Relaxed structures from a DFT study of CH3CH2O adsorbed on Ir(111) precovered with 1.9 hfac per nm²

They can include metastable forms and reference structures, such as a clean host or a free molecule. Learned potentials proposed many of the starting structures, and made any amorphous part.

A slab (C17F18H8Ir150O7), relaxed in rev-vdW-DF2 with the first 100 atoms held:
200
Lattice="13.643 0 0 -6.8215 11.8152 0 0 0 30" pbc="T T F"
Ir 1.364 0.788 6
Ir 4.093 0.788 6
Ir 6.821 0.788 6
Ir 9.55 0.788 6
Ir 12.279 0.788 6
Ir 0 3.151 6
Ir 2.729 3.151 6
Ir 5.457 3.151 6
Ir 8.186 3.151 6
Ir 10.914 3.151 6
Ir -1.364 5.514 6
Ir 1.364 5.514 6
Ir 4.093 5.514 6
Ir 6.822 5.514 6
Ir 9.55 5.514 6
Ir -2.729 7.877 6
Ir 0 7.877 6
Ir 2.729 7.877 6
Ir 5.457 7.877 6
Ir 8.186 7.877 6
Ir -4.093 10.24 6
Ir -1.364 10.24 6
Ir 1.364 10.24 6
Ir 4.093 10.24 6
Ir 6.822 10.24 6
Ir 0 0 8.228
Ir 2.729 0 8.228
Ir 5.457 0 8.228
Ir 8.186 0 8.228
Ir 10.914 0 8.228
Ir -1.364 2.363 8.228
Ir 1.364 2.363 8.228
Ir 4.093 2.363 8.228
Ir 6.822 2.363 8.228
Ir 9.55 2.363 8.228
Ir -2.729 4.726 8.228
Ir 0 4.726 8.228
Ir 2.729 4.726 8.228
Ir 5.457 4.726 8.228
Ir 8.186 4.726 8.228
Ir -4.093 7.089 8.228
Ir -1.364 7.089 8.228
Ir 1.364 7.089 8.228
Ir 4.093 7.089 8.228
Ir 6.821 7.089 8.228
Ir -5.457 9.452 8.228
Ir -2.729 9.452 8.228
Ir 0 9.452 8.228
Ir 2.729 9.452 8.228
Ir 5.457 9.452 8.228
Ir 0 1.575 10.456
Ir 2.729 1.575 10.456
Ir 5.457 1.575 10.456
Ir 8.186 1.575 10.456
Ir 10.914 1.575 10.456
Ir -1.364 3.938 10.456
Ir 1.364 3.938 10.456
Ir 4.093 3.938 10.456
Ir 6.822 3.938 10.456
Ir 9.55 3.938 10.456
Ir -2.729 6.301 10.456
Ir 0 6.301 10.456
Ir 2.729 6.301 10.456
Ir 5.457 6.301 10.456
Ir 8.186 6.301 10.456
Ir -4.093 8.665 10.456
Ir -1.364 8.665 10.456
Ir 1.364 8.665 10.456
Ir 4.093 8.665 10.456
Ir 6.821 8.665 10.456
Ir -5.457 11.027 10.456
Ir -2.729 11.027 10.456
Ir 0 11.027 10.456
Ir 2.729 11.027 10.456
Ir 5.457 11.027 10.456
Ir 1.364 0.788 12.684
Ir 4.093 0.788 12.684
Ir 6.821 0.788 12.684
Ir 9.55 0.788 12.684
Ir 12.279 0.788 12.684
Ir 0 3.151 12.684
Ir 2.729 3.151 12.684
Ir 5.457 3.151 12.684
Ir 8.186 3.151 12.684
Ir 10.914 3.151 12.684
Ir -1.364 5.514 12.684
Ir 1.364 5.514 12.684
Ir 4.093 5.514 12.684
Ir 6.822 5.514 12.684
Ir 9.55 5.514 12.684
Ir -2.729 7.877 12.684
Ir 0 7.877 12.684
Ir 2.729 7.877 12.684
Ir 5.457 7.877 12.684
Ir 8.186 7.877 12.684
Ir -4.093 10.24 12.684
Ir -1.364 10.24 12.684
Ir 1.364 10.24 12.684
Ir 4.093 10.24 12.684
Ir 6.822 10.24 12.684
Ir 0.001 0.007 14.902
Ir 2.721 0.004 14.883
Ir 5.459 0.006 14.9
Ir 8.172 0.011 14.918
Ir 10.913 0.009 14.896
Ir 9.553 2.344 14.943
Ir -1.362 2.364 14.879
Ir 1.346 2.366 14.944
Ir 4.093 2.376 14.934
Ir 6.816 2.359 14.911
Ir 0.023 4.734 14.911
Ir 2.732 4.73 14.91
Ir 8.17 4.716 14.923
Ir 10.914 4.719 14.879
Ir -1.349 7.084 14.901
Ir 1.369 7.083 14.895
Ir 4.105 7.068 14.922
Ir 6.828 7.078 14.909
Ir 9.544 7.089 14.895
Ir -2.745 9.444 14.906
Ir 5.472 9.442 14.896
Ir 8.183 9.43 14.922
Ir 0.001 9.47 14.904
Ir 2.737 9.455 14.879
Ir 5.46 4.718 14.972
Ir -1.347 3.974 17.047
Ir -2.715 6.287 17.044
Ir -1.366 8.665 17.044
Ir 1.381 8.693 17.043
Ir -2.755 11.025 17.049
Ir 2.696 1.522 17.068
Ir 10.946 1.588 17.126
Ir 4.089 3.891 17.106
Ir 6.87 3.954 17.106
Ir 9.606 3.95 17.06
Ir -0.025 6.312 17.124
Ir 2.704 6.348 17.14
Ir 5.422 6.321 17.103
Ir 8.24 6.297 17.145
Ir -4.082 8.695 17.131
Ir 4.067 8.702 17.055
Ir -5.468 11.018 17.079
Ir 0.013 11.001 17.131
Ir 2.728 11.033 17.067
Ir 5.458 10.969 17.056
Ir 5.431 1.528 17.155
Ir -0.023 1.583 17.159
Ir 8.189 1.59 17.197
Ir 1.394 3.939 17.204
Ir 6.798 8.639 17.212
O 12.208 1.596 18.833
O 7.213 3.57 19.045
O 3.625 3.849 19.049
O 5.597 6.765 19.049
C 7.412 2.203 19.116
C 2.333 4.339 19.118
C 6.672 7.632 19.122
H 5.433 11.329 19.15
C 6.006 1.547 19.236
C 2.446 5.884 19.228
O 0.134 6.589 19.216
C 7.952 6.756 19.229
O -3.913 8.397 19.215
O -0.312 10.996 19.213
C 5.934 0.18 19.715
C 12.07 0.478 19.724
C 1.29 6.615 19.709
C 9.171 7.382 19.704
H 5.335 2.22 19.791
H 7.717 5.831 19.776
H 3.364 6.145 19.777
H 11.017 0.443 20.044
F 1.777 2.312 20.233
F 9.527 2.589 20.183
C 8.343 1.952 20.318
C 1.665 3.654 20.32
C 6.427 8.539 20.34
F 5.241 9.188 20.254
F 0.35 3.963 20.437
F 8.608 0.629 20.497
F 7.401 9.472 20.493
H 0.422 0.428 20.568
F 2.443 8.451 20.654
F 3.811 0.354 20.753
F 10.028 5.433 20.752
C 13.025 0.563 20.887
C -3.757 6.768 20.933
C 1.465 7.552 20.93
C -1.758 11.693 20.959
F -2.546 7.304 21.121
F 0.342 8.22 21.21
F -1.837 10.382 21.206
H -0.72 1.54 21.381
F 7.774 2.402 21.462
F 2.267 4.028 21.479
F 6.392 7.806 21.48
H 5.953 11.591 21.611
F 5.571 0.496 22.047
F 1.839 6.851 22.02
F 9.146 6.964 22.046

A slab (C17F18H8Ir150O7), relaxed in rev-vdW-DF2 with the first 100 atoms held:
200
Lattice="13.643 0 0 -6.8215 11.8152 0 0 0 30" pbc="T T F"
Ir 1.364 0.788 6
Ir 4.093 0.788 6
Ir 6.821 0.788 6
Ir 9.55 0.788 6
Ir 12.279 0.788 6
Ir 0 3.151 6
Ir 2.729 3.151 6
Ir 5.457 3.151 6
Ir 8.186 3.151 6
Ir 10.914 3.151 6
Ir -1.364 5.514 6
Ir 1.364 5.514 6
Ir 4.093 5.514 6
Ir 6.822 5.514 6
Ir 9.55 5.514 6
Ir -2.729 7.877 6
Ir 0 7.877 6
Ir 2.729 7.877 6
Ir 5.457 7.877 6
Ir 8.186 7.877 6
Ir -4.093 10.24 6
Ir -1.364 10.24 6
Ir 1.364 10.24 6
Ir 4.093 10.24 6
Ir 6.822 10.24 6
Ir 0 0 8.228
Ir 2.729 0 8.228
Ir 5.457 0 8.228
Ir 8.186 0 8.228
Ir 10.914 0 8.228
Ir -1.364 2.363 8.228
Ir 1.364 2.363 8.228
Ir 4.093 2.363 8.228
Ir 6.822 2.363 8.228
Ir 9.55 2.363 8.228
Ir -2.729 4.726 8.228
Ir 0 4.726 8.228
Ir 2.729 4.726 8.228
Ir 5.457 4.726 8.228
Ir 8.186 4.726 8.228
Ir -4.093 7.089 8.228
Ir -1.364 7.089 8.228
Ir 1.364 7.089 8.228
Ir 4.093 7.089 8.228
Ir 6.821 7.089 8.228
Ir -5.457 9.452 8.228
Ir -2.729 9.452 8.228
Ir 0 9.452 8.228
Ir 2.729 9.452 8.228
Ir 5.457 9.452 8.228
Ir 0 1.575 10.456
Ir 2.729 1.575 10.456
Ir 5.457 1.575 10.456
Ir 8.186 1.575 10.456
Ir 10.914 1.575 10.456
Ir -1.364 3.938 10.456
Ir 1.364 3.938 10.456
Ir 4.093 3.938 10.456
Ir 6.822 3.938 10.456
Ir 9.55 3.938 10.456
Ir -2.729 6.301 10.456
Ir 0 6.301 10.456
Ir 2.729 6.301 10.456
Ir 5.457 6.301 10.456
Ir 8.186 6.301 10.456
Ir -4.093 8.665 10.456
Ir -1.364 8.665 10.456
Ir 1.364 8.665 10.456
Ir 4.093 8.665 10.456
Ir 6.821 8.665 10.456
Ir -5.457 11.027 10.456
Ir -2.729 11.027 10.456
Ir 0 11.027 10.456
Ir 2.729 11.027 10.456
Ir 5.457 11.027 10.456
Ir 1.364 0.788 12.684
Ir 4.093 0.788 12.684
Ir 6.821 0.788 12.684
Ir 9.55 0.788 12.684
Ir 12.279 0.788 12.684
Ir 0 3.151 12.684
Ir 2.729 3.151 12.684
Ir 5.457 3.151 12.684
Ir 8.186 3.151 12.684
Ir 10.914 3.151 12.684
Ir -1.364 5.514 12.684
Ir 1.364 5.514 12.684
Ir 4.093 5.514 12.684
Ir 6.822 5.514 12.684
Ir 9.55 5.514 12.684
Ir -2.729 7.877 12.684
Ir 0 7.877 12.684
Ir 2.729 7.877 12.684
Ir 5.457 7.877 12.684
Ir 8.186 7.877 12.684
Ir -4.093 10.24 12.684
Ir -1.364 10.24 12.684
Ir 1.364 10.24 12.684
Ir 4.093 10.24 12.684
Ir 6.822 10.24 12.684
Ir 5.484 0.001 14.93
Ir -1.351 2.35 14.921
Ir 4.086 2.34 14.932
Ir 1.368 2.361 14.869
Ir 6.828 2.352 14.898
Ir 9.538 2.354 14.905
Ir -0.008 4.733 14.88
Ir 2.729 4.74 14.906
Ir 5.472 4.721 14.905
Ir 8.178 4.728 14.929
Ir 10.905 4.733 14.891
Ir -4.099 7.098 14.926
Ir -1.379 7.109 14.918
Ir 1.361 7.096 14.905
Ir 4.078 7.093 14.903
Ir 6.829 7.092 14.907
Ir 2.72 9.444 14.909
Ir 5.449 9.442 14.897
Ir -5.443 9.473 14.942
Ir -2.72 9.453 14.908
Ir -4.084 11.812 14.882
Ir 1.37 11.807 14.949
Ir 4.073 11.801 14.906
Ir 6.82 11.81 14.879
Ir 0.002 9.458 14.97
Ir 4.069 3.946 17.044
Ir 5.47 11.027 17.048
Ir -0.036 1.599 17.094
Ir 2.74 1.613 17.087
Ir 10.928 1.592 17.069
Ir -1.363 3.933 17.067
Ir 9.573 3.913 17.052
Ir 1.337 3.958 17.051
Ir 6.793 3.977 17.09
Ir -0.023 6.268 17.054
Ir 2.746 6.268 17.122
Ir 5.446 6.34 17.057
Ir 8.171 6.318 17.132
Ir 1.367 8.612 17.139
Ir -1.375 8.657 17.114
Ir 6.821 8.674 17.074
Ir -5.455 10.995 17.096
Ir -0.014 11.033 17.145
Ir 2.78 11.048 17.111
Ir -2.736 11.061 17.065
Ir 5.454 1.618 17.185
Ir 8.205 1.591 17.195
Ir -2.742 6.257 17.175
Ir -4.076 8.675 17.209
Ir 4.108 8.68 17.186
O 1.315 0.846 18.587
O 6.377 3.644 19.021
C 6.149 2.287 19.107
C -3.155 8.304 19.119
O -1.863 8.79 19.058
C 3.352 9.247 19.103
O 3.137 10.61 19.056
O 8.298 6.035 19.215
O 2.467 6.217 19.205
C 1.951 8.572 19.226
O 0.2 11.074 19.245
C 7.554 1.605 19.258
C -3.04 6.754 19.255
C 9.439 6.038 19.737
C 1.881 7.215 19.706
C 7.516 0.262 19.809
H -2.143 6.515 19.843
H 1.275 9.229 19.78
H 8.192 2.267 19.86
C 1.172 0.966 20.04
H -0.296 2.56 20.032
F 3.972 2.705 20.028
H 1.406 3.12 20.061
F 5.44 9.708 20.193
F -3.801 10.344 20.189
H 0.449 0.187 20.333
C 5.162 2.098 20.276
F 4.698 7.654 20.314
C -3.838 8.997 20.313
C 4.32 8.952 20.271
C 0.71 2.35 20.426
H 2.157 0.726 20.46
F 4.9 0.789 20.528
F 8.508 8.631 20.458
F 10.457 4.125 20.675
F 0.255 5.777 20.687
C 9.598 5.138 20.986
C 1.037 6.856 20.953
C 8.09 0.051 21.235
F 9.367 0.489 21.279
F 0.235 7.859 21.34
F 5.641 2.65 21.412
F 8.438 4.597 21.37
H 0.673 2.421 21.524
F -3.203 8.688 21.471
F 3.73 9.232 21.463
F 1.231 10.582 21.611
F 10.126 5.822 22.018
F 1.854 6.534 21.977
F 7.383 0.768 22.134

A slab (C17F18H8Ir150O7), relaxed in rev-vdW-DF2 with the first 100 atoms held:
200
Lattice="13.643 0 0 -6.8215 11.8152 0 0 0 30" pbc="T T F"
Ir 1.364 0.788 6
Ir 4.093 0.788 6
Ir 6.821 0.788 6
Ir 9.55 0.788 6
Ir 12.279 0.788 6
Ir 0 3.151 6
Ir 2.729 3.151 6
Ir 5.457 3.151 6
Ir 8.186 3.151 6
Ir 10.914 3.151 6
Ir -1.364 5.514 6
Ir 1.364 5.514 6
Ir 4.093 5.514 6
Ir 6.822 5.514 6
Ir 9.55 5.514 6
Ir -2.729 7.877 6
Ir 0 7.877 6
Ir 2.729 7.877 6
Ir 5.457 7.877 6
Ir 8.186 7.877 6
Ir -4.093 10.24 6
Ir -1.364 10.24 6
Ir 1.364 10.24 6
Ir 4.093 10.24 6
Ir 6.822 10.24 6
Ir 0 0 8.228
Ir 2.729 0 8.228
Ir 5.457 0 8.228
Ir 8.186 0 8.228
Ir 10.914 0 8.228
Ir -1.364 2.363 8.228
Ir 1.364 2.363 8.228
Ir 4.093 2.363 8.228
Ir 6.822 2.363 8.228
Ir 9.55 2.363 8.228
Ir -2.729 4.726 8.228
Ir 0 4.726 8.228
Ir 2.729 4.726 8.228
Ir 5.457 4.726 8.228
Ir 8.186 4.726 8.228
Ir -4.093 7.089 8.228
Ir -1.364 7.089 8.228
Ir 1.364 7.089 8.228
Ir 4.093 7.089 8.228
Ir 6.821 7.089 8.228
Ir -5.457 9.452 8.228
Ir -2.729 9.452 8.228
Ir 0 9.452 8.228
Ir 2.729 9.452 8.228
Ir 5.457 9.452 8.228
Ir 0 1.575 10.456
Ir 2.729 1.575 10.456
Ir 5.457 1.575 10.456
Ir 8.186 1.575 10.456
Ir 10.914 1.575 10.456
Ir -1.364 3.938 10.456
Ir 1.364 3.938 10.456
Ir 4.093 3.938 10.456
Ir 6.822 3.938 10.456
Ir 9.55 3.938 10.456
Ir -2.729 6.301 10.456
Ir 0 6.301 10.456
Ir 2.729 6.301 10.456
Ir 5.457 6.301 10.456
Ir 8.186 6.301 10.456
Ir -4.093 8.665 10.456
Ir -1.364 8.665 10.456
Ir 1.364 8.665 10.456
Ir 4.093 8.665 10.456
Ir 6.821 8.665 10.456
Ir -5.457 11.027 10.456
Ir -2.729 11.027 10.456
Ir 0 11.027 10.456
Ir 2.729 11.027 10.456
Ir 5.457 11.027 10.456
Ir 1.364 0.788 12.684
Ir 4.093 0.788 12.684
Ir 6.821 0.788 12.684
Ir 9.55 0.788 12.684
Ir 12.279 0.788 12.684
Ir 0 3.151 12.684
Ir 2.729 3.151 12.684
Ir 5.457 3.151 12.684
Ir 8.186 3.151 12.684
Ir 10.914 3.151 12.684
Ir -1.364 5.514 12.684
Ir 1.364 5.514 12.684
Ir 4.093 5.514 12.684
Ir 6.822 5.514 12.684
Ir 9.55 5.514 12.684
Ir -2.729 7.877 12.684
Ir 0 7.877 12.684
Ir 2.729 7.877 12.684
Ir 5.457 7.877 12.684
Ir 8.186 7.877 12.684
Ir -4.093 10.24 12.684
Ir -1.364 10.24 12.684
Ir 1.364 10.24 12.684
Ir 4.093 10.24 12.684
Ir 6.822 10.24 12.684
Ir 0.002 0.016 14.911
Ir 2.722 0.006 14.881
Ir 5.459 0.006 14.897
Ir 8.169 0.011 14.915
Ir 10.916 0.001 14.891
Ir -1.344 2.356 14.912
Ir 1.363 2.376 14.923
Ir 4.096 2.381 14.928
Ir 6.812 2.362 14.91
Ir 9.538 2.358 14.902
Ir 0.022 4.73 14.921
Ir 2.732 4.732 14.912
Ir 8.168 4.724 14.928
Ir 10.916 4.715 14.88
Ir -1.349 7.079 14.906
Ir 1.366 7.082 14.897
Ir 4.105 7.073 14.925
Ir 6.825 7.083 14.91
Ir 9.542 7.088 14.9
Ir -2.743 9.442 14.904
Ir 5.474 9.447 14.903
Ir 8.182 9.434 14.913
Ir -0.001 9.468 14.905
Ir 2.736 9.455 14.88
Ir 5.459 4.724 14.974
Ir -2.715 6.277 17.047
Ir -1.367 8.662 17.046
Ir 1.375 8.688 17.043
Ir -2.757 11.024 17.046
Ir 2.706 1.523 17.06
Ir 5.428 1.529 17.146
Ir 10.887 1.572 17.074
Ir -1.361 3.94 17.067
Ir 4.087 3.89 17.105
Ir 9.601 3.945 17.059
Ir 6.867 3.958 17.111
Ir -0.032 6.302 17.133
Ir 2.702 6.343 17.135
Ir 5.421 6.327 17.106
Ir -4.083 8.695 17.126
Ir 4.062 8.709 17.059
Ir -5.468 11.012 17.067
Ir 0.008 11.002 17.13
Ir 2.722 11.038 17.065
Ir 5.435 11.003 17.077
Ir -0.033 1.557 17.185
Ir 8.185 1.6 17.204
Ir 1.394 3.935 17.21
Ir 8.232 6.305 17.153
Ir 6.798 8.647 17.2
O 5.585 6.798 19.048
C 7.401 2.207 19.117
O 7.198 3.571 19.053
O 3.627 3.833 19.05
C 2.34 4.322 19.131
C 6.659 7.668 19.119
H 11.4 1.269 19.226
O -0.176 1.398 19.151
C 5.992 1.545 19.227
C 2.458 5.878 19.212
O 0.147 6.573 19.222
C 7.938 6.79 19.236
O -3.923 8.425 19.214
O -0.324 10.998 19.212
H 5.455 11.515 19.159
C 12.35 0.762 19.622
C 5.934 0.184 19.723
C 1.303 6.585 19.721
C 9.155 7.419 19.714
H 5.323 2.219 19.782
H 7.699 5.87 19.792
H 3.378 6.133 19.755
F 9.482 2.65 20.225
F 5.198 9.219 20.219
C 8.335 1.939 20.315
C 6.4 8.603 20.316
F 8.671 0.628 20.429
C 1.697 3.702 20.391
F 0.361 3.91 20.448
F 7.349 9.566 20.436
F 1.944 2.387 20.482
F 1.122 8.758 20.644
F -3.069 11.69 20.558
F 10.129 5.501 20.702
C -3.773 6.81 20.945
C 1.408 7.479 20.984
C -1.768 11.684 20.957
C 12.321 0.677 21.134
F -2.619 7.432 21.206
H 11.428 0.124 21.459
H 13.22 0.16 21.498
F 7.733 2.298 21.475
F 2.228 4.287 21.508
F 2.639 7.457 21.524
F 6.392 7.901 21.475
F -1.489 10.482 21.471
H 12.292 1.69 21.559
F 5.198 0.8 21.917
F 0.521 7.078 21.911
F 9.079 6.883 22.036

A slab (C17F18H8Ir150O7), relaxed in rev-vdW-DF2 with the first 100 atoms held:
200
Lattice="13.643 0 0 -6.8215 11.8152 0 0 0 30" pbc="T T F"
Ir 1.364 0.788 6
Ir 4.093 0.788 6
Ir 6.821 0.788 6
Ir 9.55 0.788 6
Ir 12.279 0.788 6
Ir 0 3.151 6
Ir 2.729 3.151 6
Ir 5.457 3.151 6
Ir 8.186 3.151 6
Ir 10.914 3.151 6
Ir -1.364 5.514 6
Ir 1.364 5.514 6
Ir 4.093 5.514 6
Ir 6.822 5.514 6
Ir 9.55 5.514 6
Ir -2.729 7.877 6
Ir 0 7.877 6
Ir 2.729 7.877 6
Ir 5.457 7.877 6
Ir 8.186 7.877 6
Ir -4.093 10.24 6
Ir -1.364 10.24 6
Ir 1.364 10.24 6
Ir 4.093 10.24 6
Ir 6.822 10.24 6
Ir 0 0 8.228
Ir 2.729 0 8.228
Ir 5.457 0 8.228
Ir 8.186 0 8.228
Ir 10.914 0 8.228
Ir -1.364 2.363 8.228
Ir 1.364 2.363 8.228
Ir 4.093 2.363 8.228
Ir 6.822 2.363 8.228
Ir 9.55 2.363 8.228
Ir -2.729 4.726 8.228
Ir 0 4.726 8.228
Ir 2.729 4.726 8.228
Ir 5.457 4.726 8.228
Ir 8.186 4.726 8.228
Ir -4.093 7.089 8.228
Ir -1.364 7.089 8.228
Ir 1.364 7.089 8.228
Ir 4.093 7.089 8.228
Ir 6.821 7.089 8.228
Ir -5.457 9.452 8.228
Ir -2.729 9.452 8.228
Ir 0 9.452 8.228
Ir 2.729 9.452 8.228
Ir 5.457 9.452 8.228
Ir 0 1.575 10.456
Ir 2.729 1.575 10.456
Ir 5.457 1.575 10.456
Ir 8.186 1.575 10.456
Ir 10.914 1.575 10.456
Ir -1.364 3.938 10.456
Ir 1.364 3.938 10.456
Ir 4.093 3.938 10.456
Ir 6.822 3.938 10.456
Ir 9.55 3.938 10.456
Ir -2.729 6.301 10.456
Ir 0 6.301 10.456
Ir 2.729 6.301 10.456
Ir 5.457 6.301 10.456
Ir 8.186 6.301 10.456
Ir -4.093 8.665 10.456
Ir -1.364 8.665 10.456
Ir 1.364 8.665 10.456
Ir 4.093 8.665 10.456
Ir 6.821 8.665 10.456
Ir -5.457 11.027 10.456
Ir -2.729 11.027 10.456
Ir 0 11.027 10.456
Ir 2.729 11.027 10.456
Ir 5.457 11.027 10.456
Ir 1.364 0.788 12.684
Ir 4.093 0.788 12.684
Ir 6.821 0.788 12.684
Ir 9.55 0.788 12.684
Ir 12.279 0.788 12.684
Ir 0 3.151 12.684
Ir 2.729 3.151 12.684
Ir 5.457 3.151 12.684
Ir 8.186 3.151 12.684
Ir 10.914 3.151 12.684
Ir -1.364 5.514 12.684
Ir 1.364 5.514 12.684
Ir 4.093 5.514 12.684
Ir 6.822 5.514 12.684
Ir 9.55 5.514 12.684
Ir -2.729 7.877 12.684
Ir 0 7.877 12.684
Ir 2.729 7.877 12.684
Ir 5.457 7.877 12.684
Ir 8.186 7.877 12.684
Ir -4.093 10.24 12.684
Ir -1.364 10.24 12.684
Ir 1.364 10.24 12.684
Ir 4.093 10.24 12.684
Ir 6.822 10.24 12.684
Ir 0.004 -0.001 14.887
Ir 4.076 2.345 14.919
Ir 6.85 2.341 14.9
Ir -1.34 2.358 14.923
Ir 1.368 2.367 14.86
Ir 9.556 2.37 14.908
Ir -0.012 4.741 14.889
Ir 2.734 4.745 14.907
Ir 5.453 4.721 14.884
Ir 8.19 4.714 14.896
Ir -1.387 7.097 14.927
Ir 1.37 7.098 14.909
Ir 6.818 7.085 14.872
Ir 9.545 7.072 14.935
Ir -5.445 9.444 14.894
Ir -2.73 9.445 14.928
Ir 0.009 9.436 14.926
Ir 2.726 9.439 14.903
Ir 5.448 9.442 14.893
Ir -4.083 11.812 14.905
Ir -1.363 11.797 14.905
Ir 1.383 11.814 14.942
Ir 4.082 11.804 14.91
Ir 10.885 4.718 14.963
Ir 4.106 7.082 14.959
Ir 1.347 3.985 17.046
Ir -5.455 10.967 17.036
Ir 0.028 1.601 17.129
Ir 2.717 1.615 17.115
Ir 5.447 1.585 17.056
Ir 8.166 1.567 17.134
Ir 10.974 1.581 17.052
Ir -1.341 3.939 17.078
Ir 4.08 3.915 17.056
Ir 6.764 3.906 17.081
Ir -2.727 6.298 17.145
Ir -0.009 6.292 17.065
Ir 2.75 6.28 17.122
Ir 5.484 6.314 17.116
Ir 8.145 6.35 17.058
Ir 6.825 8.694 17.055
Ir 0.016 11.026 17.055
Ir 5.491 11.042 17.053
Ir -2.735 11.051 17.127
Ir 2.766 11.055 17.116
Ir 1.367 8.644 17.178
Ir -4.088 8.661 17.208
Ir -1.351 8.71 17.171
Ir 4.114 8.708 17.186
Ir 9.542 3.929 17.3
O 1.365 1.353 18.764
O 6.944 5.99 18.811
C 7.131 4.591 19.016
O 8.465 1.862 19.123
O -3.083 6.741 19.097
C -3.315 8.095 19.13
C 3.401 9.316 19.113
O 3.159 10.668 19.05
C 8.599 4.316 19.229
O 2.534 6.245 19.194
O -2.458 11.127 19.198
C 9.161 2.993 19.302
C 2.004 8.6 19.254
C -1.901 8.784 19.25
H 1.363 3.316 19.496
H 9.153 5.112 19.743
C 2.06 7.249 19.782
C -1.918 10.14 19.759
F 11.075 1.696 19.947
C 1.363 2.272 19.885
H -1.267 8.126 19.857
H 1.373 9.249 19.876
F 4.957 4.618 20.036
F 5.55 9.724 20.102
H 3.498 2.154 20.185
C 6.228 4.164 20.187
F 6.168 2.825 20.338
C 10.338 2.79 20.27
F 11.173 3.852 20.32
F 8.274 7.701 20.32
C -4.229 8.406 20.34
C 4.378 9.077 20.284
H 0.41 2.105 20.415
F -4.557 9.723 20.41
F 4.655 7.76 20.457
F 0.017 11.045 20.744
C 2.568 2.006 20.754
F 0.142 6.579 20.971
H 2.551 0.977 21.141
C -1.194 10.518 21.072
C 1.454 6.906 21.162
F 6.7 4.685 21.348
F 3.846 9.531 21.446
F 9.852 2.59 21.516
F -3.581 8.101 21.499
H 2.57 2.705 21.604
F 2.065 5.851 21.719
F -1.881 11.441 21.76
F -0.983 9.454 21.866
F 1.505 7.938 22.015
